DFT results

formula; symmetry; system; theory; remark; result
NH4ScAs2O7; P21/c; H vacancy, site 4e at 0.3 0.2 0.12; DD-RSH-CAM; "further charges may be stable; The perfect crystal gains by a distortion that a defect or a carrier set off in another calculation, so it is probably unstable at 0 K, and these numbers are for the undistorted form"; "trap level E_t − E_v (-1/0) 4.26 eV; trap depth E_c − E_t (-1/0) 4.26 eV"
Zn2HgSe3; Cc; Se-on-Zn antisite defect (Se_Zn), at (0.0, 0.42, 0.0) on Wyckoff site 4a, growth optimized to form this defect; r2SCAN+rVV10 with HSE06 band edges; -; "E_f(q = +2, E_F = E_VBM) 1.00 eV; E_f(q = +1, E_F = E_VBM) 1.18 eV; E_f(q = 0, E_F = E_VBM) 1.72 eV; E_f(q = -1, E_F = E_VBM) 3.20 eV; E_f(q = -2, E_F = E_VBM) 4.36 eV"
monoclinic hafnium dioxide; -; Cu at an interstitial site neighboring substitutional C on the O site (Cu_i–C_O); HSE06; "the host may rearrange around C_O–Cu_i(+4); a level of C_O–Cu_i may be missing"; complex binding energy (C_O^+3 + Cu_i^+1 -> (C_O–Cu_i)^+4, positive = bound) 0.11 eV
Zn2Si2AsP3; C2; substitutional O on the P site (O_P), direct coordinates 0.25 0.76 0.27, Wyckoff symbol 4c; HSE06; -; "trap level E_t − E_v (-1/+1) 1.49 eV; trap depth E_c − E_t (-1/+1) 0.40 eV"
Cr4InAgSe8 (100); F-43m; terminated by half a plane of Ag over 2 Se, from the bulk band edges; r2SCAN; -; ionization energy 5.51 eV
zincblende indium(III) phosphide; -; H at an interstitial site neighboring substitutional Si on the In site (H_i–Si_In); r2SCAN; -; trap level E_t − E_v (0/+2) 0.49 eV
yavapaiite-type BaGeP2O8; -; substitutional As on the Ge site (As_Ge); r2SCAN with HSE06 band edges; -; "trap level E_t − E_v (-1/+1) 3.50 eV; trap depth E_c − E_t (-1/+1) 3.04 eV"
kyanite-type Al2GeO5; -; O vacancy (V_O), crystallographic site 2i, (x, y, z) = (0.25, 0.51, 0.73); r2SCAN with HSE06 band edges; further charges may be stable; "trap level E_t − E_v (0/+2) 2.60 eV; trap depth E_c − E_t (0/+2) 3.44 eV"
TlCdN3O6; R3; O self-interstitial (O_i); HSE06; -; "trap level E_t − E_v (-1/0) 1.21 eV; trap depth E_c − E_t (-1/0) 2.65 eV; trap level E_t − E_v (-2/-1) 3.50 eV; trap depth E_c − E_t (-2/-1) 0.35 eV"
Ga6CoLa2 (111); Fm-3m; terminated by 3 Ga over La; r2SCAN; -; outward relaxation of surface Ga atoms relative to the slab center -0.13 Å
TiGa4O8; C2/m; substitutional Si on the Ga site (Si_Ga), crystallographic site 4i, (x, y, z) = (0.46, 0, 0.29); r2SCAN with HSE06 band edges; further charges may be stable; free-to-bound emission linewidth at room temperature (hole capture in charge state 0) 0.65 eV
Rh3Te2; Cmcm; -; r2SCAN; -; calculated E_gap with SO coupling 0.00 eV